Computed values

Calculations on a sheet of HgSbSeS2 (biaxial in-plane strain ε = +0.8%) with HSE06@PBE yield a calculated lowest direct band-gap energy E_dir of 1.938 eV.

Calculations on Ag3Cu3Sn2 (space group No. 25) with PBEsol (remark: doubtful: the k-mesh, or the interpolation on it, may be too coarse) yield a near-Fermi-level density of states (DOS, window half-width ≈ 0.2 eV) of 0.265 states/eV per atom.